Computed values

Ag8InGa2 (space group C2/m) by DFT-r2SCAN -> plasma energy ħω_p 6.88 eV, root mean square (RMS) electron velocity on the Fermi surface 10.6 ×10⁵ m/s, product of resistivity and mean free path 11.6 ×10⁻¹⁶ Ω m², lowest plasma frequency ωp 6.60 eV, maximum plasma frequency 7.17 eV, ρλ product along the best axis 11.2 ×10⁻¹⁶ Ω m²